Computed values

tetragonal InAg3Sr2Ge4 (#115) / r²SCAN / imaginary part of the interband dielectric function at 0.5 eV 54 / imaginary part of the interband dielectric function at 0.75 eV 29 / imaginary part of the interband dielectric function at 1 eV 18 / imaginary part of the interband dielectric function at 1.25 eV 13 / imaginary part of the interband dielectric function at 1.5 eV 12 / imaginary part of the interband dielectric function at 2 eV 15
Sn4As3 (R-3m) / r2SCAN+rVV10 / imaginary part of the interband dielectric function at 0.5 eV 19 / imaginary part of the interband dielectric function at 0.75 eV 19 / imaginary part of the interband dielectric function at 1 eV 38 / imaginary part of the interband dielectric function at 1.25 eV 68 / imaginary part of the interband dielectric function at 1.5 eV 87 / imaginary part of the interband dielectric function at 2 eV 46
SrMg3Ag2 (P6/mmm) / r²SCAN / imaginary part of the interband dielectric function at 0.5 eV 108 / imaginary part of the interband dielectric function at 0.75 eV 50 / imaginary part of the interband dielectric function at 1 eV 30 / imaginary part of the interband dielectric function at 1.25 eV 18 / imaginary part of the interband dielectric function at 1.5 eV 11 / imaginary part of the interband dielectric function at 2 eV 8.7
monoclinic Pd8SiTe2 (#12) / r²SCAN / imaginary part of the interband dielectric function at 0.5 eV 73 / imaginary part of the interband dielectric function at 0.75 eV 44 / imaginary part of the interband dielectric function at 1 eV 31 / imaginary part of the interband dielectric function at 1.25 eV 26 / imaginary part of the interband dielectric function at 1.5 eV 23 / imaginary part of the interband dielectric function at 2 eV 17
Gd3In (Pm-3m) / r²SCAN / imaginary part of the interband dielectric function at 0.5 eV 39 / imaginary part of the interband dielectric function at 0.75 eV 39 / imaginary part of the interband dielectric function at 1 eV 36 / imaginary part of the interband dielectric function at 1.25 eV 31 / imaginary part of the interband dielectric function at 1.5 eV 28 / imaginary part of the interband dielectric function at 2 eV 16
La2NiP (Cmcm) / r2SCAN+rVV10 / imaginary part of the interband dielectric function at 0.5 eV 41 / imaginary part of the interband dielectric function at 0.75 eV 25 / imaginary part of the interband dielectric function at 1 eV 21 / imaginary part of the interband dielectric function at 1.25 eV 14 / imaginary part of the interband dielectric function at 1.5 eV 12 / imaginary part of the interband dielectric function at 2 eV 12
Ba2MgAg4Ge3 (P-4m2) / r²SCAN / imaginary part of the interband dielectric function at 3 eV 9.2 / imaginary part of the interband dielectric function at 5 eV 5.7
Ba3ScZn4 (P4/mmm) / r²SCAN / imaginary part of the interband dielectric function at 3 eV 7.1 / imaginary part of the interband dielectric function at 5 eV 4.4
rhombohedral IrNi2La (#160) / r²SCAN / imaginary part of the interband dielectric function at 3 eV 16 / imaginary part of the interband dielectric function at 5 eV 7.7
rhombohedral Sn2Pd3Mg2 (#160) / r²SCAN / imaginary part of the interband dielectric function at 0.5 eV 89 / imaginary part of the interband dielectric function at 0.75 eV 33 / imaginary part of the interband dielectric function at 1 eV 20 / imaginary part of the interband dielectric function at 1.25 eV 17 / imaginary part of the interband dielectric function at 1.5 eV 12 / imaginary part of the interband dielectric function at 2 eV 5.2
rhombohedral Al7Au2Zr3 (#166) / r²SCAN / imaginary part of the interband dielectric function at 3 eV 17 / imaginary part of the interband dielectric function at 5 eV 11
orthorhombic FeMo2W (#65) / r²SCAN / imaginary part of the interband dielectric function at 3 eV 23 / imaginary part of the interband dielectric function at 5 eV 16
Pd3Zn3Si (R-3m) / r²SCAN / imaginary part of the interband dielectric function at 0.5 eV 94 / imaginary part of the interband dielectric function at 0.75 eV 66 / imaginary part of the interband dielectric function at 1 eV 33 / imaginary part of the interband dielectric function at 1.25 eV 19 / imaginary part of the interband dielectric function at 1.5 eV 13 / imaginary part of the interband dielectric function at 2 eV 8.7
Ni9IrZn2 (P4/mmm) / r²SCAN / imaginary part of the interband dielectric function at 0.5 eV 71 / imaginary part of the interband dielectric function at 0.75 eV 74 / imaginary part of the interband dielectric function at 1 eV 71 / imaginary part of the interband dielectric function at 1.25 eV 48 / imaginary part of the interband dielectric function at 1.5 eV 35 / imaginary part of the interband dielectric function at 2 eV 24
hexagonal ordered SnTa0.5Nb0.5Te2 (#187) / r2SCAN+rVV10 / imaginary part of the interband dielectric function at 0.5 eV 45 / imaginary part of the interband dielectric function at 0.75 eV 22 / imaginary part of the interband dielectric function at 1 eV 11 / imaginary part of the interband dielectric function at 1.25 eV 8.7 / imaginary part of the interband dielectric function at 1.5 eV 10 / imaginary part of the interband dielectric function at 2 eV 14
monoclinic BiSnGa2 (#11) / r2SCAN+rVV10 / imaginary part of the interband dielectric function at 0.5 eV 202 / imaginary part of the interband dielectric function at 0.75 eV 119 / imaginary part of the interband dielectric function at 1 eV 72 / imaginary part of the interband dielectric function at 1.25 eV 44 / imaginary part of the interband dielectric function at 1.5 eV 27 / imaginary part of the interband dielectric function at 2 eV 14
orthorhombic Sn2In3Sr3 (#63) / r²SCAN / imaginary part of the interband dielectric function at 0.5 eV 39 / imaginary part of the interband dielectric function at 0.75 eV 27 / imaginary part of the interband dielectric function at 1 eV 21 / imaginary part of the interband dielectric function at 1.25 eV 22 / imaginary part of the interband dielectric function at 1.5 eV 22 / imaginary part of the interband dielectric function at 2 eV 27
tetragonal In4ZnSr5 (#123) / r²SCAN / imaginary part of the interband dielectric function at 3 eV 5.4 / imaginary part of the interband dielectric function at 5 eV 4.3
Ag3Te (Pm-3m) / r²SCAN / imaginary part of the interband dielectric function at 0.5 eV 0.02 / imaginary part of the interband dielectric function at 0.75 eV 0.23 / imaginary part of the interband dielectric function at 1 eV 3.0 / imaginary part of the interband dielectric function at 1.25 eV 4.9 / imaginary part of the interband dielectric function at 1.5 eV 6.3 / imaginary part of the interband dielectric function at 2 eV 19
tetragonal Sn4Pd3La2Ge (#115) / r²SCAN / imaginary part of the interband dielectric function at 3 eV 13 / imaginary part of the interband dielectric function at 5 eV 8.3
trigonal U2N2Se (#164) / r²SCAN / imaginary part of the interband dielectric function at 0.5 eV 18 / imaginary part of the interband dielectric function at 0.75 eV 13 / imaginary part of the interband dielectric function at 1 eV 12 / imaginary part of the interband dielectric function at 1.25 eV 8.5 / imaginary part of the interband dielectric function at 1.5 eV 5.9 / imaginary part of the interband dielectric function at 2 eV 6.5
monoclinic La6GeAs3Cl2 (#12) / r2SCAN+rVV10 / imaginary part of the interband dielectric function at 0.5 eV 18 / imaginary part of the interband dielectric function at 0.75 eV 5.9 / imaginary part of the interband dielectric function at 1 eV 2.6 / imaginary part of the interband dielectric function at 1.25 eV 2.5 / imaginary part of the interband dielectric function at 1.5 eV 4.3 / imaginary part of the interband dielectric function at 2 eV 5.0
tetragonal Rh5Zr2MgB2 (#127) / r²SCAN / imaginary part of the interband dielectric function at 0.5 eV 41 / imaginary part of the interband dielectric function at 0.75 eV 30 / imaginary part of the interband dielectric function at 1 eV 27 / imaginary part of the interband dielectric function at 1.25 eV 35 / imaginary part of the interband dielectric function at 1.5 eV 32 / imaginary part of the interband dielectric function at 2 eV 20
orthorhombic Ir6W5V (#71) / r²SCAN / imaginary part of the interband dielectric function at 0.5 eV 18 / imaginary part of the interband dielectric function at 0.75 eV 12 / imaginary part of the interband dielectric function at 1 eV 18 / imaginary part of the interband dielectric function at 1.25 eV 25 / imaginary part of the interband dielectric function at 1.5 eV 29 / imaginary part of the interband dielectric function at 2 eV 27